DFT results

When the initial uptake of (2,4-dimethylpentadienyl)(ethylcyclopentadienyl)ruthenium after the inhibitor pyridine (100 Pa; a full layer wherever it stays) on bare TiN(100) versus amorphous SiO2 with 4.1 OH per nm² (precursor at 10 Pa) is calculated with transition-state theory on rev-vdW-DF2//r²SCAN+rVV10 (no better than guessing on published processes) (remark: this method missed its lab check on sticking probabilities; first steps on ideal surfaces, not a film's selectivity; one patch of a glass that a learned potential made; the slab has a lower form; this approach missed its lab check on selectivity; uptake on SiO2 is rough; uptake on TiN(100) may be too low), the log₁₀ of the uptake selectivity ratio, TiN(100) over SiO2, at 250 °C is -65.0 and the log₁₀ of the uptake selectivity ratio, TiN(100) over SiO2, at 350 °C is -55.6.